Computed values

Formula, Space group, System, Method, Remark, Result
the reaction CCO* → C2* + O* on Mo(110) precovered with 10.7 O per nm², -, 1.12 nm² cell, r2SCAN+rVV10//rev-vdW-DF2, "the same calculation in rev-vdW-DF2 missed its lab check on clean surfaces' barriers; the layer rearranges into a higher form than its reference, and a lower one may exist; the layer has a lower arrangement that the search missed; the barrier may be too high, as the path starts above the reactants' lowest state", reverse reaction barrier with respect to separately adsorbed products 2.34 eV
ZrCl₄ adsorbed on the clean Cu(111) surface, -, "molecular adsorption, coverage 1.14 nm⁻²", r2SCAN+rVV10, -, deformation energy of the surface 0.32 eV; ΔE_def of the adsorbate 2.49 eV; interaction energy between the distorted adsorbate and distorted surface -4.21 eV; nonlocal correlation contribution to the adsorption energy (dispersion) -0.73 eV; adsorption-induced change in zero-point energy 0.00 eV; highest normal-mode wavenumber of the adsorbate in the harmonic approximation 301 1/cm
amorphous InGaZnO₄, -, "O atom (bonded to 2 Ga and 1 Zn; 2.43 Å from the defect) at interstitial H (charge -1; as a hydroxyl; nearest metals Zn at 2.5 Å, Zn at 2.5 Å, Ga at 2.7 Å, In at 2.9 Å and Ga at 3.0 Å)", HSE06 on r2SCAN geometries, "such values missed their lab check; a learned potential made the glass; it may ionize in a larger cell; metals trap two of the electrons, and in HSE06 such forms are almost never as stable as charge +1", electric quadrupole coupling constant C_Q of the O-17 nucleus -5.67 MHz
gaseous GeF3(OH), -, name: trifluoro(hydroxy)germane, ωB97M-V//ωB97X-D3(BJ), -, energy of the relaxed cation relative to the cation at the neutral geometry -0.99 eV
the reaction CH3C(CH2)CH3* → CH3C(CH)CH3* + H* on Al/Co-terminated CoAl(110), -, -, r2SCAN+rVV10//rev-vdW-DF2, the same calculation in rev-vdW-DF2 missed its lab check; the slab's lower magnetic state isn't used, "intrinsic activation energy of the surface step, from the adsorbed reactant 0.34 eV; Ea,app (from the gas-phase reactant) -1.13 eV"
Ti(OiPr)4 adsorbed on amorphous Al2O3 with 7.2 OH per nm², -, "coverage 0.45 per nm², intact", r2SCAN+rVV10, "one small patch, and a learned potential made the glass; the surface is metastable, as it has a lower form; a bond of the surface opens", deformation energy of the surface 1.99 eV; ΔE_def of the adsorbate 1.27 eV; interaction energy between the distorted adsorbate and distorted surface -5.42 eV; nonlocal correlation contribution to the adsorption energy (dispersion) -0.96 eV
SrAu2In2, Pnma, "r2SCAN structure, axes b < a < c", r2SCAN + SOC + Boltzmann transport with a constant mean free path, not checked against measurements, three-axis average of the transverse orbital MR at a field-mean free path product of 100 T nm 7.1 %; three-axis average of the transverse orbital MR at a field-mean free path product of 1000 T nm 140 %; three-axis-averaged longitudinal orbital magnetoresistance at Bλ = 100 T·nm 2.2 %; three-axis-averaged longitudinal orbital magnetoresistance at Bλ = 1000 T·nm 28 %
"Al (111) surface, no adsorbates", -, "etch step Cl2(g) → 2 Cl (each on 1 Al) (Cl2 breaking its Cl-Cl bond), A = 1.10 nm² per surface cell", r2SCAN+rVV10, -, change in zero-point energy from the separated reactants to the product 0.02 eV
a shorted capacitor of tetragonal (P4mm) BaTiO3 (001) between Pt(001) electrodes, -, "17 cation planes thick, ending in BaO, fcc Pt strained to fit the film, abrupt single-domain model", RPBE on r2SCAN+rVV10 geometries, not checked against measurements, Ez in the film (+z along the out-of-plane polarization) 1.2 MV/cm
"BN(ad) → B(ad) + N(ad) on IrSi(011) (Si termination, b < a < c)", -, -, harmonic transition-state theory on rev-vdW-DF2, this method missed its lab check on barriers, "log₁₀ of the forward rate constant kf (s⁻¹) at 200 °C -15.7; log₁₀ of the forward rate constant kf (s⁻¹) at 300 °C -10.7; log₁₀ of the forward rate constant kf (s⁻¹) at 400 °C -7.2; log10 kb (s⁻¹ per site, unit coverages) at 300 °C 8.6"
solid Al(PMe3)Cl3, -, "molecular crystal, SG P21/m, 2 f.u./primitive cell", r2SCAN-D4//rev-vdW-DF2, "the same calculation in rev-vdW-DF2 missed its lab check on differences between like compounds; melting and decomposition are ignored; this method overstates metal-organics' vapor pressures, on average over tenfold", decimal logarithm of the saturated vapour pressure in Pa at 25 °C -0.9; decimal logarithm of the saturated vapour pressure in Pa at 75 °C 1.5; decimal logarithm of the saturated vapour pressure in Pa at 125 °C 3.2; decimal logarithm of the saturated vapour pressure in Pa at 175 °C 4.6; sublimation temperature at 1 Torr vapor pressure 365 K
the gas-phase reaction ReCp(CO)2(N2) → ReCp(CO)2 + N2, -, -, PBE0-D3(BJ), not checked against measurements, enthalpy of bond dissociation at 298 K 162.5 kJ/mol; entropy of reaction at 298 K and 1 bar 148 J/(mol K)
the gas-phase ligand exchange Ir(EtCp)(chd) + AlCl3 → Ir(chd)Cl + Al(EtCp)Cl2, -, "chd: 1,3-cyclohexadiene", transition-state theory with Eckart tunneling on PBE0-D3(BJ)//ωB97X-D3(BJ), "not checked against measurements; in ωB97M-V at 300 °C it's limited by the products' separation, so only an upper bound", log10(k∞/cm³ molecule⁻¹ s⁻¹) at 100 °C -28.4; log10(k∞/cm³ molecule⁻¹ s⁻¹) at 200 °C -24.1; log10(k∞/cm³ molecule⁻¹ s⁻¹) at 300 °C -21.3; log10(k∞/cm³ molecule⁻¹ s⁻¹) at 400 °C -19.4
gas-phase dissociative ionization e⁻ + (SiMeCl2)2 → CH3SiClSiCl2CH3⁺ (rearranged) + Cl + 2 e⁻, -, "parent molecule: 1,1,2,2-tetrachloro-1,2-dimethyldisilane", PBE0-D3(BJ)//ωB97X-D3(BJ), not checked against measurements, thermochemical threshold at 0 K 11.43 eV
"Si(100)-(2×1), with one H on each dimer atom, carrying the product of Mo(CO)6 → Mo(CO)5* + CO", -, "H2 adsorbed, in-plane cell area 1.18 nm², pressure of the gas 10 Pa", transition-state theory on ωB97M-V//r2SCAN+rVV10, not checked against measurements, "log10 of the equilibrium fractional coverage by the intact molecule at 250 °C, ignoring reactions -6.8"
"GaN (wurtzite), Mg content 12.5% and Zr content 12.5% of cation sites", -, "zero stress, single Ga₃₆Mg₆Zr₆N₄₈ SQS, homogeneous polarization switching via the nonpolar h-BN-like phase", DFT (PBEsol), not checked against measurements, "switching barrier Eb 256.0 meV per formula unit; end-point energy difference of the switching path (final minus initial) at fixed dopant arrangement -2.4 meV per formula unit; c-axis spontaneous polarization, half the polarization change on switching 121.7 μC cm⁻²"